Relaxed structures from a DFT study of these cases, among others:
- a bilayer of GaSe-type Ga2SSe (Se-Ga-Ga-S from the bottom) on GaSe in AbbA BaaB stacking; sites lettered from the bottom, anions in capitals, strained to a common lattice
- a bilayer of GaSe-type Ga2SSe (Se-Ga-Ga-S from the bottom) on GaSe in AbbA CbbC stacking; sites lettered from the bottom, anions in capitals, strained to a common lattice
- a bilayer of GaSe-type Ga2SSe (Se-Ga-Ga-S from the bottom) on GaSe midway between AbbA BaaB and AbbA CbbC stacking; sites lettered from the bottom, anions in capitals, strained to a common lattice
- a bilayer of GaSe-type Ga2SSe (Se-Ga-Ga-S from the bottom) on GaSe in AbbA AccA stacking; sites lettered from the bottom, anions in capitals, strained to a common lattice
- a bilayer of GaSe-type Ga2SSe (Se-Ga-Ga-S from the bottom) on GaSe sliding from AbbA BaaB to AbbA CbbC stacking; sites lettered from the bottom, anions in capitals, strained to a common lattice
- a bilayer of GaSe-type Ga2SSe (Se-Ga-Ga-S from the bottom) on GaSe with its upper layer shifted 1/6 of the cell's long diagonal from AbbA AccA stacking; sites lettered from the bottom, anions in capitals, strained to a common lattice
- a bilayer of GaSe-type Ga2SSe (Se-Ga-Ga-S from the bottom) on GaSe with its upper layer shifted 5/12 of the cell's long diagonal from AbbA AccA stacking; sites lettered from the bottom, anions in capitals, strained to a common lattice
- a bilayer of GaSe-type Ga2SSe (Se-Ga-Ga-S from the bottom) on GaSe with its upper layer shifted 7/12 of the cell's long diagonal from AbbA AccA stacking; sites lettered from the bottom, anions in capitals, strained to a common lattice

They can include metastable forms, forms that only their symmetry keeps from distorting, and reference structures, such as a clean host or a free molecule. Many lattices were held, and may come from another functional.

A free-standing sheet (4 Ga, 1 S and 3 Se atoms), relaxed in r2SCAN+rVV10:
8
Lattice="3.2098 -1.8532 0 3.2098 1.8532 0 0 0 27" pbc="T T F"
Se 0 0 6.81
Ga 2.14 0 7.993
Ga 2.14 0 10.424
Se 0 0 11.608
Se 0 0 15.554
Ga 4.28 0 16.737
Ga 4.28 0 19.173
S 0 0 20.189

A free-standing sheet (4 Ga, 1 S and 3 Se atoms), relaxed in r2SCAN+rVV10 with the layers' lateral shift held:
8
Lattice="3.2098 -1.8532 0 3.2098 1.8532 0 0 0 27" pbc="T T F"
Se 0.011 0 6.948
Ga 2.151 0 8.131
Ga 2.13 0 10.562
Se 6.407 0 11.745
Se 1.083 0 15.417
Ga 5.359 0 16.599
Ga 5.338 0 19.035
S 1.059 0 20.051

A free-standing sheet (4 Ga, 1 S and 3 Se atoms), relaxed in r2SCAN+rVV10:
8
Lattice="3.2098 -1.8532 0 3.2098 1.8532 0 0 0 27" pbc="T T F"
Se 0 0 7.111
Ga 2.14 0 8.294
Ga 2.14 0 10.725
Se 0 0 11.908
Se 2.14 0 15.254
Ga 0 0 16.437
Ga 0 0 18.873
S 2.14 0 19.889

A free-standing sheet (4 Ga, 1 S and 3 Se atoms), relaxed in r2SCAN+rVV10 with the layers' lateral shift held:
8
Lattice="3.2098 -1.8532 0 3.2098 1.8532 0 0 0 27" pbc="T T F"
Se 6.414 0 7.09
Ga 2.134 0 8.273
Ga 2.146 0 10.704
Se 0.006 0 11.887
Se 2.669 0 15.275
Ga 0.53 0 16.457
Ga 0.541 0 18.893
S 2.68 0 19.909

A free-standing sheet (4 Ga, 1 S and 3 Se atoms), relaxed in r2SCAN+rVV10 with the layers' lateral shift held:
8
Lattice="3.2098 -1.8532 0 3.2098 1.8532 0 0 0 27" pbc="T T F"
Se 6.417 0 7.066
Ga 2.138 0 8.249
Ga 2.143 0 10.68
Se 0.001 0 11.863
Se 3.208 0 15.299
Ga 1.067 0 16.481
Ga 1.072 0 18.917
S 3.212 0 19.933

A free-standing sheet (4 Ga, 1 S and 3 Se atoms), relaxed in r2SCAN+rVV10 with the layers' lateral shift held:
8
Lattice="3.2098 -1.8532 0 3.2098 1.8532 0 0 0 27" pbc="T T F"
Se 0.003 0 7.093
Ga 2.143 0 8.276
Ga 2.138 0 10.706
Se 6.415 0 11.889
Se 3.749 0 15.272
Ga 1.606 0 16.455
Ga 1.602 0 18.891
S 3.742 0 19.907

A free-standing sheet (4 Ga, 1 S and 3 Se atoms), relaxed in r2SCAN+rVV10:
8
Lattice="3.2098 -1.8532 0 3.2098 1.8532 0 0 0 27" pbc="T T F"
Se 0 0 7.125
Ga 2.14 0 8.308
Ga 2.14 0 10.74
Se 0 0 11.922
Se 4.28 0 15.239
Ga 2.14 0 16.422
Ga 2.14 0 18.858
S 4.28 0 19.874

A free-standing sheet (4 Ga, 1 S and 3 Se atoms), relaxed in r2SCAN+rVV10 with the layers' lateral shift held:
8
Lattice="3.2098 -1.8532 0 3.2098 1.8532 0 0 0 27" pbc="T T F"
Se 6.41 0 6.94
Ga 2.13 0 8.123
Ga 2.147 0 10.554
Se 0.012 0 11.737
Se 5.338 0 15.424
Ga 3.203 0 16.607
Ga 3.219 0 19.044
S 5.359 0 20.06

A free-standing sheet (4 Ga, 1 S and 3 Se atoms), relaxed in rev-vdW-DF2:
8
Lattice="3.2354 -1.8679 0 3.2354 1.8679 0 0 0 27" pbc="T T F"
Se 0 0 6.798
Ga 2.157 0 8.002
Ga 2.157 0 10.45
Se 0 0 11.656
Se 0 0 15.512
Ga 4.314 0 16.717
Ga 4.314 0 19.171
S 0 0 20.201

A free-standing sheet (4 Ga, 1 S and 3 Se atoms), relaxed in rev-vdW-DF2 with the layers' lateral shift held:
8
Lattice="3.2354 -1.8679 0 3.2354 1.8679 0 0 0 27" pbc="T T F"
Se 0.012 0 6.929
Ga 2.168 0 8.132
Ga 2.147 0 10.581
Se 6.458 0 11.787
Se 1.091 0 15.381
Ga 5.402 0 16.586
Ga 5.381 0 19.04
S 1.067 0 20.071

A free-standing sheet (4 Ga, 1 S and 3 Se atoms), relaxed in rev-vdW-DF2:
8
Lattice="3.2354 -1.8679 0 3.2354 1.8679 0 0 0 27" pbc="T T F"
Se 0 0 7.095
Ga 2.157 0 8.298
Ga 2.157 0 10.747
Se 0 0 11.953
Se 2.157 0 15.215
Ga 0 0 16.42
Ga 0 0 18.874
S 2.157 0 19.905

A free-standing sheet (4 Ga, 1 S and 3 Se atoms), relaxed in rev-vdW-DF2 with the layers' lateral shift held:
8
Lattice="3.2354 -1.8679 0 3.2354 1.8679 0 0 0 27" pbc="T T F"
Se 6.465 0 7.07
Ga 2.151 0 8.273
Ga 2.162 0 10.722
Se 0.006 0 11.928
Se 2.69 0 15.24
Ga 0.534 0 16.445
Ga 0.545 0 18.9
S 2.701 0 19.93

A free-standing sheet (4 Ga, 1 S and 3 Se atoms), relaxed in rev-vdW-DF2 with the layers' lateral shift held:
8
Lattice="3.2354 -1.8679 0 3.2354 1.8679 0 0 0 27" pbc="T T F"
Se 6.469 0 7.054
Ga 2.155 0 8.258
Ga 2.16 0 10.706
Se 0.001 0 11.912
Se 3.235 0 15.256
Ga 1.076 0 16.461
Ga 1.08 0 18.915
S 3.237 0 19.946

A free-standing sheet (4 Ga, 1 S and 3 Se atoms), relaxed in rev-vdW-DF2 with the layers' lateral shift held:
8
Lattice="3.2354 -1.8679 0 3.2354 1.8679 0 0 0 27" pbc="T T F"
Se 0.004 0 7.083
Ga 2.16 0 8.287
Ga 2.155 0 10.736
Se 6.465 0 11.941
Se 3.78 0 15.227
Ga 1.619 0 16.431
Ga 1.614 0 18.886
S 3.771 0 19.916

A free-standing sheet (4 Ga, 1 S and 3 Se atoms), relaxed in rev-vdW-DF2:
8
Lattice="3.2354 -1.8679 0 3.2354 1.8679 0 0 0 27" pbc="T T F"
Se 0 0 7.123
Ga 2.157 0 8.327
Ga 2.157 0 10.776
Se 0 0 11.981
Se 4.314 0 15.187
Ga 2.157 0 16.391
Ga 2.157 0 18.846
S 4.314 0 19.876

A free-standing sheet (4 Ga, 1 S and 3 Se atoms), relaxed in rev-vdW-DF2 with the layers' lateral shift held:
8
Lattice="3.2354 -1.8679 0 3.2354 1.8679 0 0 0 27" pbc="T T F"
Se 6.46 0 6.927
Ga 2.147 0 8.131
Ga 2.165 0 10.579
Se 0.012 0 11.785
Se 5.38 0 15.383
Ga 3.228 0 16.587
Ga 3.245 0 19.042
S 5.402 0 20.072

A free-standing sheet (4 Ga, 1 S and 3 Se atoms), relaxed in optB86b-vdW:
8
Lattice="3.2274 -1.8633 0 3.2274 1.8633 0 0 0 27" pbc="T T F"
Se 0 0 6.802
Ga 2.152 0 8.009
Ga 2.152 0 10.453
Se 0 0 11.661
Se 0 0 15.506
Ga 4.303 0 16.714
Ga 4.303 0 19.164
S 0 0 20.197

A free-standing sheet (4 Ga, 1 S and 3 Se atoms), relaxed in optB86b-vdW with the layers' lateral shift held:
8
Lattice="3.2274 -1.8633 0 3.2274 1.8633 0 0 0 27" pbc="T T F"
Se 0.012 0 6.93
Ga 2.163 0 8.136
Ga 2.141 0 10.58
Se 6.441 0 11.789
Se 1.089 0 15.379
Ga 5.389 0 16.587
Ga 5.368 0 19.036
S 1.064 0 20.07

A free-standing sheet (4 Ga, 1 S and 3 Se atoms), relaxed in optB86b-vdW:
8
Lattice="3.2274 -1.8633 0 3.2274 1.8633 0 0 0 27" pbc="T T F"
Se 0 0 7.095
Ga 2.152 0 8.301
Ga 2.152 0 10.746
Se 0 0 11.954
Se 2.152 0 15.214
Ga 0 0 16.421
Ga 0 0 18.871
S 2.152 0 19.904

A free-standing sheet (4 Ga, 1 S and 3 Se atoms), relaxed in optB86b-vdW with the layers' lateral shift held:
8
Lattice="3.2274 -1.8633 0 3.2274 1.8633 0 0 0 27" pbc="T T F"
Se 6.449 0 7.07
Ga 2.146 0 8.276
Ga 2.157 0 10.721
Se 0.006 0 11.929
Se 2.684 0 15.239
Ga 0.533 0 16.446
Ga 0.543 0 18.896
S 2.695 0 19.93

A free-standing sheet (4 Ga, 1 S and 3 Se atoms), relaxed in optB86b-vdW with the layers' lateral shift held:
8
Lattice="3.2274 -1.8633 0 3.2274 1.8633 0 0 0 27" pbc="T T F"
Se 6.453 0 7.053
Ga 2.15 0 8.26
Ga 2.155 0 10.704
Se 0.001 0 11.912
Se 3.227 0 15.255
Ga 1.073 0 16.463
Ga 1.078 0 18.913
S 3.229 0 19.946

A free-standing sheet (4 Ga, 1 S and 3 Se atoms), relaxed in optB86b-vdW with the layers' lateral shift held:
8
Lattice="3.2274 -1.8633 0 3.2274 1.8633 0 0 0 27" pbc="T T F"
Se 0.004 0 7.082
Ga 2.155 0 8.289
Ga 2.15 0 10.733
Se 6.449 0 11.941
Se 3.77 0 15.227
Ga 1.615 0 16.434
Ga 1.61 0 18.884
S 3.762 0 19.917

A free-standing sheet (4 Ga, 1 S and 3 Se atoms), relaxed in optB86b-vdW:
8
Lattice="3.2274 -1.8633 0 3.2274 1.8633 0 0 0 27" pbc="T T F"
Se 0 0 7.12
Ga 2.152 0 8.326
Ga 2.152 0 10.771
Se 0 0 11.978
Se 4.303 0 15.19
Ga 2.152 0 16.396
Ga 2.152 0 18.847
S 4.303 0 19.88

A free-standing sheet (4 Ga, 1 S and 3 Se atoms), relaxed in optB86b-vdW with the layers' lateral shift held:
8
Lattice="3.2274 -1.8633 0 3.2274 1.8633 0 0 0 27" pbc="T T F"
Se 6.444 0 6.929
Ga 2.141 0 8.136
Ga 2.16 0 10.58
Se 0.013 0 11.788
Se 5.367 0 15.38
Ga 3.219 0 16.587
Ga 3.237 0 19.037
S 5.389 0 20.07

A free-standing sheet (4 Ga, 1 S and 3 Se atoms), relaxed in LDA:
8
Lattice="3.1713 -1.8309 0 3.1713 1.8309 0 0 0 27" pbc="T T F"
Se 0 0 6.89
Ga 2.114 0 8.078
Ga 2.114 0 10.48
Se 0 0 11.671
Se 0 0 15.492
Ga 4.228 0 16.682
Ga 4.228 0 19.09
S 0 0 20.11

A free-standing sheet (4 Ga, 1 S and 3 Se atoms), relaxed in LDA with the layers' lateral shift held:
8
Lattice="3.1713 -1.8309 0 3.1713 1.8309 0 0 0 27" pbc="T T F"
Se 0.008 0 7.026
Ga 2.122 0 8.215
Ga 2.107 0 10.617
Se 6.333 0 11.807
Se 1.066 0 15.355
Ga 5.292 0 16.545
Ga 5.278 0 18.953
S 1.049 0 19.973

A free-standing sheet (4 Ga, 1 S and 3 Se atoms), relaxed in LDA:
8
Lattice="3.1713 -1.8309 0 3.1713 1.8309 0 0 0 27" pbc="T T F"
Se 0 0 7.223
Ga 2.114 0 8.411
Ga 2.114 0 10.814
Se 0 0 12.005
Se 2.114 0 15.158
Ga 0 0 16.348
Ga 0 0 18.757
S 2.114 0 19.776

A free-standing sheet (4 Ga, 1 S and 3 Se atoms), relaxed in LDA with the layers' lateral shift held:
8
Lattice="3.1713 -1.8309 0 3.1713 1.8309 0 0 0 27" pbc="T T F"
Se 6.337 0 7.193
Ga 2.109 0 8.381
Ga 2.119 0 10.783
Se 0.005 0 11.974
Se 2.638 0 15.189
Ga 0.524 0 16.379
Ga 0.533 0 18.787
S 2.648 0 19.807

A free-standing sheet (4 Ga, 1 S and 3 Se atoms), relaxed in LDA with the layers' lateral shift held:
8
Lattice="3.1713 -1.8309 0 3.1713 1.8309 0 0 0 27" pbc="T T F"
Se 6.34 0 7.169
Ga 2.112 0 8.357
Ga 2.117 0 10.76
Se 0.002 0 11.95
Se 3.17 0 15.212
Ga 1.055 0 16.402
Ga 1.059 0 18.81
S 3.173 0 19.83

A free-standing sheet (4 Ga, 1 S and 3 Se atoms), relaxed in LDA with the layers' lateral shift held:
8
Lattice="3.1713 -1.8309 0 3.1713 1.8309 0 0 0 27" pbc="T T F"
Se 0.003 0 7.203
Ga 2.117 0 8.391
Ga 2.113 0 10.794
Se 6.338 0 11.984
Se 3.704 0 15.179
Ga 1.587 0 16.368
Ga 1.583 0 18.777
S 3.697 0 19.797

A free-standing sheet (4 Ga, 1 S and 3 Se atoms), relaxed in LDA:
8
Lattice="3.1713 -1.8309 0 3.1713 1.8309 0 0 0 27" pbc="T T F"
Se 0 0 7.246
Ga 2.114 0 8.434
Ga 2.114 0 10.837
Se 0 0 12.027
Se 4.228 0 15.136
Ga 2.114 0 16.325
Ga 2.114 0 18.734
S 4.228 0 19.754

A free-standing sheet (4 Ga, 1 S and 3 Se atoms), relaxed in LDA with the layers' lateral shift held:
8
Lattice="3.1713 -1.8309 0 3.1713 1.8309 0 0 0 27" pbc="T T F"
Se 6.336 0 7.021
Ga 2.108 0 8.209
Ga 2.119 0 10.611
Se 0.008 0 11.802
Se 5.278 0 15.361
Ga 3.167 0 16.551
Ga 3.177 0 18.959
S 5.292 0 19.979

A free-standing sheet (4 Ga, 1 S and 3 Se atoms), relaxed in r2SCAN+rVV10 with the layers' lateral shift held:
8
Lattice="3.2098 -1.8532 0 3.2098 1.8532 0 0 0 27" pbc="T T F"
Se 3.208 1.841 7.019
Ga 2.138 -0.012 8.202
Ga 2.142 0.01 10.633
Se 3.211 -1.839 11.816
Se 3.208 0.451 15.346
Ga 1.067 0.456 16.529
Ga 1.072 0.473 18.965
S 3.212 0.473 19.981
